MoRh2Al in P4/mmm / GGA-PBEsol / density of states within about 0.2 eV of the Fermi level 0.382 states/eV per atom / mean Fermi velocity 5.296 10⁵ m/s / shear modulus (Hill average) 142.9 GPa / Young's modulus (Hill average) 360.6 GPa / elastic constant C11 478.3 GPa / elastic constant C12 101.8 GPa
AlTi2Sb3 in P-4m2 / optB86b-vdW+SOC / density of states within about 0.2 eV of the Fermi level 0.509 states/eV per atom
LaIr3Cu2 in P6/mmm / GGA-PBEsol / density of states within about 0.2 eV of the Fermi level 0.787 states/eV per atom / shear modulus (Hill average) 84.35 GPa / Young's modulus (Hill average) 222.3 GPa / elastic constant C11 317.2 GPa / elastic constant C12 173.8 GPa / elastic constant C13 127.7 GPa
InCuAsO4 in I-4 / r²SCAN / density of states within about 0.2 eV of the Fermi level 0.234 states/eV per atom
Ni2AuGa in Cmmm / LDA+SOC / density of states within about 0.2 eV of the Fermi level 0.568 states/eV per atom
LaSr2Ba in P4/mmm / HSE / density of states within about 0.2 eV of the Fermi level 1.076 states/eV per atom / mean Fermi velocity 2.341 10⁵ m/s
GaCu5 in Cmmm / LDA / density of states within about 0.2 eV of the Fermi level 0.307 states/eV per atom
Zn2AgV in P4/mmm / HISS+SOC / density of states within about 0.2 eV of the Fermi level 0.244 states/eV per atom / mean Fermi velocity 6.657 10⁵ m/s
TiWAl in I4mm / LDA / density of states within about 0.2 eV of the Fermi level 1.040 states/eV per atom / mean Fermi velocity 2.392 10⁵ m/s
La3Zn2Ga in P4/mmm / HSE / density of states within about 0.2 eV of the Fermi level 0.905 states/eV per atom
AgCoSc2 in P4/mmm, at 1.5 GPa / r²SCAN / density of states within about 0.2 eV of the Fermi level 0.582 states/eV per atom / mean Fermi velocity 4.819 10⁵ m/s / spin polarisation near the Fermi level 20.26 % / largest spin moment on one atom 1.349 μB
Co2CsP2 in I4/mmm, -0.8% uniaxial strain along [001] / r²SCAN / density of states within about 0.2 eV of the Fermi level 0.458 states/eV per atom / energy relative to the unstrained cell 0.341 meV/atom / uniaxial stress, positive in tension -0.635 GPa
rutile MoO2 in P42/mnm, +2.4% shear strain between [110] and [001] / HSE / density of states within about 0.2 eV of the Fermi level 0.074 states/eV per atom / spin polarisation near the Fermi level 100 % / largest spin moment on one atom 1.355 μB / energy relative to the unstrained cell 2.136 meV/atom / shear stress 2.539 GPa
SnVO2 in R-3m / HSE / density of states within about 0.2 eV of the Fermi level 0.107 states/eV per atom / spin polarisation near the Fermi level 8.66 % / largest spin moment on one atom 1.694 μB
SnTiS2Se2 in Pm, at 6 GPa / HISS / density of states within about 0.2 eV of the Fermi level 0.057 states/eV per atom
Zr2B in R3m / r²SCAN+SOC / density of states within about 0.2 eV of the Fermi level 0.659 states/eV per atom
VSi2 in Cmcm / LDA / density of states within about 0.2 eV of the Fermi level 0.545 states/eV per atom
ordered Ti3Ge0.5Si0.5 in P-6m2 / HSE / density of states within about 0.2 eV of the Fermi level 0.696 states/eV per atom
CaGe2Si2 in P63/mmc / GGA-PBEsol (remark: doubtful) / density of states within about 0.2 eV of the Fermi level 0.298 states/eV per atom
In3Te in R-3m / LAK / density of states within about 0.2 eV of the Fermi level 0.407 states/eV per atom / mean Fermi velocity 8.629 10⁵ m/s
Au2NiSc3 in P4/mmm / LDA / density of states within about 0.2 eV of the Fermi level 0.809 states/eV per atom
TiHfCN in Pmma / r²SCAN / density of states within about 0.2 eV of the Fermi level 0.418 states/eV per atom
Ti3HfC2As2 in P3m1 / HSE / density of states within about 0.2 eV of the Fermi level 0.503 states/eV per atom
La4PAsBiSb in P2/m / rev-vdW-DF2 / density of states within about 0.2 eV of the Fermi level 0.144 states/eV per atom
Mn3FeNi2 in P4/mmm, -3% biaxial strain in the (110) plane / PBEsol+SOC (remark: doubtful: the cells may be in different spin or electronic states, so their differences needn't come from the stated change) / density of states within about 0.2 eV of the Fermi level 0.895 states/eV per atom / largest spin moment on one atom 3.363 μB / largest orbital moment on one atom, in size 0.043 μB
Al2Ti6C in Fm-3m / r²SCAN+D3(BJ) / density of states within about 0.2 eV of the Fermi level 1.009 states/eV per atom / spin polarisation near the Fermi level -53.94 % / largest spin moment on one atom 0.218 μB
NbCr2C2 in R-3m, +0.75% uniaxial strain along [1-100] / GGA-PBEsol / density of states within about 0.2 eV of the Fermi level 0.915 states/eV per atom / energy relative to the unstrained cell 0.727 meV/atom / uniaxial stress, positive in tension 2.849 GPa
CuPd2Pt in P4/mmm / r²SCAN-L / density of states within about 0.2 eV of the Fermi level 0.962 states/eV per atom / mean Fermi velocity 3.767 10⁵ m/s
CaCu4Tl in F-43m / LDA / density of states within about 0.2 eV of the Fermi level 0.481 states/eV per atom
In3PtLa in I4mm / r²SCAN / density of states within about 0.2 eV of the Fermi level 0.457 states/eV per atom
HfMnH6 in R-3m / GGA-PBEsol / density of states within about 0.2 eV of the Fermi level 0.285 states/eV per atom / spin polarisation near the Fermi level -94.33 % / shear modulus (Hill average) 25.41 GPa / Young's modulus (Hill average) 71.51 GPa / largest spin moment on one atom 0.893 μB / Poisson's ratio (Hill average) 0.407
Al2Y in P6/mmm / MS-B86bl / density of states within about 0.2 eV of the Fermi level 0.409 states/eV per atom / mean Fermi velocity 5.948 10⁵ m/s